Calculations on VSe in P63/mmc (+1.6% uniaxial strain along [1-100]) with DFT (r2SCAN) (remark: not the ground state) yield an average lateral strain of -0.456 %.